| formula | space group | method | remark | result |
|---|---|---|---|---|
| Sc$_8$Fe$_2$In$_3$Ga$_3$ | I4/mmm | r2SCAN | - | density 5.581 g/cm³; mean distance to the nearest neighbour 2.887 Å; lattice constant a 4.608 Å; lattice constant c 28.72 Å; mean distance from Ga to its 14 nearest neighbours 3.165 Å; mean distance from In to its 14 nearest neighbours 3.164 Å |
| Sr$_3$CaAu$_2$O$_4$Cl$_2$ | Pm | HSE06 | - | density 5.360 g/cm³; mean distance to the nearest neighbour 2.302 Å; lattice constant a 6.874 Å; lattice constant b 3.964 Å; lattice constant c 9.727 Å; β of the conventional cell 103.6 ° |
| GaB$_3$N$_4$ | P-43m | HSE06 | - | density 4.631 g/cm³; mean distance to the nearest neighbour 1.644 Å; lattice constant a 3.842 Å; mean distance from Ga to its 4 nearest neighbours 1.812 Å; mean distance from B to its 4 nearest neighbours 1.620 Å |
| Al2MoW4 | R-3m | r2SCAN | - | density 13.46 g/cm³; mean distance to the nearest neighbour 2.633 Å; lattice constant a 4.462 Å; lattice constant c 19.01 Å; mean distance from W to its 8 nearest neighbours 2.720 Å; mean distance from Mo to its 8 nearest neighbours 2.706 Å |
| NbW$_3$Co$_3$NiGe$_4$ | Pm | r2SCAN | - | density 12.08 g/cm³; mean distance to the nearest neighbour 2.410 Å; lattice constant a 6.198 Å; lattice constant b 3.645 Å; lattice constant c 7.122 Å; β of the conventional cell 90.90 ° |
| In$_5$AlAs$_4$P$_2$ | P1 | HSE06 | - | density 5.037 g/cm³; mean distance to the nearest neighbour 2.513 Å; lattice constant a 7.274 Å; lattice constant b 7.285 Å; lattice constant c 8.084 Å; mean distance from As to its 4 nearest neighbours 2.603 Å |
| BaSrFe2Rh2P4 | C222 | r2SCAN | - | density 6.054 g/cm³; mean distance to the nearest neighbour 2.475 Å; lattice constant a 5.469 Å; lattice constant b 12.22 Å; lattice constant c 5.469 Å; mean distance from Ba to its 22 nearest neighbours 3.608 Å |
| FePd4Ni7 | P2/m | PBEsol | - | density 10.28 g/cm³; mean distance to the nearest neighbour 2.485 Å; lattice constant a 5.169 Å; lattice constant b 3.609 Å; lattice constant c 8.111 Å; β of the conventional cell 107.8 ° |
| PdPt5B4 | C2 | r2SCAN | - | density 15.24 g/cm³; mean distance to the nearest neighbour 2.152 Å; lattice constant a 8.859 Å; lattice constant b 5.878 Å; lattice constant c 5.340 Å; β of the conventional cell 118.1 ° |
| Mg$_2$Ge$_2$PSb$_3$ | C2 | HSE06 | - | density 4.283 g/cm³; mean distance to the nearest neighbour 2.511 Å; lattice constant a 13.13 Å; lattice constant b 6.304 Å; lattice constant c 6.184 Å; β of the conventional cell 116.7 ° |
| Zr$_4$CoRu$_3$Si$_4$ | P-1 | r2SCAN | - | density 7.344 g/cm³; mean distance to the nearest neighbour 2.478 Å; lattice constant a 5.240 Å; lattice constant b 6.489 Å; lattice constant c 6.513 Å; mean distance from Co to its 6 nearest neighbours 2.471 Å |
| ordered Hf$_{0.5}$Ti$_{0.5}$S$_2$ | Imma | r2SCAN | - | density 4.596 g/cm³; mean distance to the nearest neighbour 2.460 Å; lattice constant a 6.998 Å; lattice constant b 7.272 Å; lattice constant c 10.07 Å; mean distance from Ti to its 6 nearest neighbours 2.446 Å |
| MoWRe$_2$S$_4$Te$_4$ | Cm | r2SCAN+D3(BJ) | - | density 8.288 g/cm³; mean distance to the nearest neighbour 2.492 Å; lattice constant a 27.39 Å; lattice constant b 3.268 Å; lattice constant c 5.898 Å; β of the conventional cell 101.5 ° |
| BaIn$_2$Po$_4$ | I422 | r2SCAN | - | density 6.964 g/cm³; mean distance to the nearest neighbour 3.034 Å; lattice constant a 8.868 Å; lattice constant c 7.294 Å; mean distance from In to its 4 nearest neighbours 2.918 Å |
| Ta$_4$Pb$_4$SeS$_7$ | Cm | r2SCAN | - | density 8.665 g/cm³; mean distance to the nearest neighbour 2.592 Å; lattice constant a 36.53 Å; lattice constant b 3.379 Å; lattice constant c 5.837 Å; β of the conventional cell 99.11 ° |
| CaSn2Sb2 | P21/m | PBEsol | - | density 6.429 g/cm³; mean distance to the nearest neighbour 3.196 Å; mean distance from Sb to its 12 nearest neighbours 3.410 Å |
| LaInZnSe$_3$ | P2$_1$/m | HSE06 | - | density 4.949 g/cm³; mean distance to the nearest neighbour 2.762 Å; lattice constant a 9.270 Å; lattice constant b 4.262 Å; lattice constant c 9.694 Å; β of the conventional cell 103.1 ° |
| Mn$_4$Pt$_4$Ni$_5$ | I4/m | r2SCAN | not the ground state | density 12.53 g/cm³; mean distance to the nearest neighbour 2.520 Å; lattice constant a 9.570 Å; lattice constant c 3.744 Å; mean distance from Mn to its 12 nearest neighbours 2.659 Å |
| Al1 Co3 Ga1 In2 | C2/m, no. 12 | r2SCAN | - | density 8.022 g/cm³; mean distance to the nearest neighbour 2.529 Å; lattice constant a 5.953 Å; lattice constant b 8.181 Å; lattice constant c 5.206 Å; β of the conventional cell 124.7 ° |
| Na$_2$Ge$_2$BiSbTe$_6$ | Cm | PBEsol | - | density 6.045 g/cm³; mean distance to the nearest neighbour 3.025 Å; lattice constant a 23.43 Å; lattice constant b 4.282 Å; lattice constant c 7.435 Å; β of the conventional cell 108.5 ° |
| InGa$_4$AlP$_4$Sb$_2$ | Cm | r2SCAN | - | density 4.554 g/cm³; mean distance to the nearest neighbour 2.427 Å; lattice constant a 21.13 Å; lattice constant b 4.076 Å; lattice constant c 7.071 Å; β of the conventional cell 109.4 ° |
| CdHg$_3$BeSTe$_4$ | Pm | r2SCAN | - | density 6.813 g/cm³; mean distance to the nearest neighbour 2.633 Å; lattice constant b 4.434 Å; mean distance from Cd to its 4 nearest neighbours 2.758 Å; mean distance from Hg to its 4 nearest neighbours 2.757 Å |
| TiNb3Ir4Co4 | Imm2 | r2SCAN | - | density 13.52 g/cm³; mean distance to the nearest neighbour 2.501 Å; lattice constant a 4.205 Å; lattice constant b 10.68 Å; lattice constant c 7.283 Å; mean distance from Nb to its 11 nearest neighbours 2.662 Å |
| V$_4$FeCo$_3$Pt$_2$Ni$_6$ | C2 | PBEsol | - | density 10.54 g/cm³; mean distance to the nearest neighbour 2.490 Å; lattice constant a 5.035 Å; lattice constant b 14.65 Å; lattice constant c 5.035 Å; β of the conventional cell 90.03 ° |